Calculated properties

## Ag5BS4 [Pmmn, #59]
DFT (r2SCAN) results
one-dimensional rms displacement of Ag atoms at 0 K: 0.050 Å
one-dimensional rms displacement of B atoms at 0 K: 0.060 Å
one-dimensional rms displacement of S atoms at 0 K: 0.053 Å

## uvarovite garnet Cr2Ca3Si3O12
r²SCAN+U results
one-dimensional rms displacement of Ca atoms at 0 K: 0.045 Å
one-dimensional rms displacement of Cr atoms at 0 K: 0.035 Å
one-dimensional rms displacement of Si atoms at 0 K: 0.039 Å
one-dimensional rms displacement of O atoms at 0 K: 0.051 Å

## Ba3SeS2 [P-3m1, #164]
r²SCAN+rVV10 results
one-dimensional rms displacement of Ba atoms at 0 K: 0.040 Å
one-dimensional rms displacement of Se atoms at 0 K: 0.046 Å
one-dimensional rms displacement of S atoms at 0 K: 0.057 Å

## AlSiP [P3m1, #156]
DFT (r2SCAN) results
one-dimensional rms displacement of Al atoms at 0 K: 0.051 Å
one-dimensional rms displacement of Si atoms at 0 K: 0.049 Å
one-dimensional rms displacement of P atoms at 0 K: 0.048 Å

## NaCa2IO6 [P21/c]
DFT (r2SCAN) results
one-dimensional rms displacement of Na atoms at 0 K: 0.059 Å
one-dimensional rms displacement of Ca atoms at 0 K: 0.049 Å
one-dimensional rms displacement of I atoms at 0 K: 0.029 Å
one-dimensional rms displacement of O atoms at 0 K: 0.058 Å

## ordered Cd0.5Zn0.5Se [Pmn21, #31]
r²SCAN+rVV10 results
one-dimensional rms displacement of Cd atoms at 0 K: 0.047 Å
one-dimensional rms displacement of Zn atoms at 0 K: 0.050 Å
one-dimensional rms displacement of Se atoms at 0 K: 0.044 Å

## MoN [P63/mmc]
DFT (r2SCAN) results
one-dimensional rms displacement of Mo atoms at 0 K: 0.030 Å
one-dimensional rms displacement of N atoms at 0 K: 0.050 Å

## Na5Zr2F13 [C2/m]
DFT (r2SCAN) results
one-dimensional rms displacement of Na atoms at 0 K: 0.068 Å
one-dimensional rms displacement of Zr atoms at 0 K: 0.036 Å
one-dimensional rms displacement of F atoms at 0 K: 0.067 Å

## Ag3As2O8 [P21/c, #14]
DFT (r2SCAN) results
one-dimensional rms displacement of Ag atoms at 0 K: 0.042 Å
one-dimensional rms displacement of As atoms at 0 K: 0.038 Å
one-dimensional rms displacement of O atoms at 0 K: 0.063 Å

## barium indium arsenide Ba3In2As4 [C2/m, #12]
r²SCAN+rVV10 results
one-dimensional rms displacement of Ba atoms at 0 K: 0.043 Å
one-dimensional rms displacement of In atoms at 0 K: 0.042 Å
one-dimensional rms displacement of As atoms at 0 K: 0.046 Å

## barium indium bismuth oxide Ba2InBiO [P21/m, #11]
r²SCAN+rVV10 results
one-dimensional rms displacement of Ba atoms at 0 K: 0.042 Å
one-dimensional rms displacement of In atoms at 0 K: 0.043 Å
one-dimensional rms displacement of Bi atoms at 0 K: 0.038 Å
one-dimensional rms displacement of O atoms at 0 K: 0.065 Å

## Gd2ZnS2O14Te2 [P-1, #2]
DFT (r2SCAN) results
one-dimensional rms displacement of Gd atoms at 0 K: 0.033 Å
one-dimensional rms displacement of Zn atoms at 0 K: 0.043 Å
one-dimensional rms displacement of Te atoms at 0 K: 0.035 Å
one-dimensional rms displacement of S atoms at 0 K: 0.042 Å
one-dimensional rms displacement of O atoms at 0 K: 0.062 Å